Relaxed structures from a DFT study of the gas-phase protolysis MoCl2I2 + HI → MoClI3 + HCl

They can include metastable forms and fragments. Learned potentials proposed many of the starting structures.

A free molecule (2 Cl, 2 I and 1 Mo atoms, triplet), relaxed in ωB97X-D3(BJ):
5
pbc="F F F"
Mo 0.127 -0.014 0.043
Cl 1.873 0.834 -1.034
Cl 0.661 -1.115 1.894
I -1.16 -1.552 -1.513
I -1.502 1.848 0.609

A free molecule (2 Cl, 2 I and 1 Mo atoms, singlet), relaxed in ωB97X-D3(BJ):
5
pbc="F F F"
Mo 0.126 -0.014 0.044
Cl 1.86 0.847 -1.035
Cl 0.648 -1.105 1.901
I -1.128 -1.572 -1.512
I -1.506 1.843 0.602
